DFT results

| crystal | space group | case | method | remark | hole effective mass mh* harmonically averaged over directions [m_e] |
|---|---|---|---|---|---|
| ordered Sn0.5Si0.5O2 | I-4, No. 82 | cell parameters taken from GeSiO4 | MS2 | doubtful | 3.159 |
| zinc-blende AlAs | F-43m, No. 216 | under biaxial strain of +1.6% in the (110) plane, other dimensions fixed | DFT (PBEsol) | - | 0.217 |
| TlAgTeO3 | Iba2, No. 45 | shear strain of +2.25% between the [100] and [010] directions | DFT (PBE) | - | 4.272 |
| Zn6SSe3Te2 | P3m1, No. 156 | - | DFT (r2SCAN) | - | 0.311 |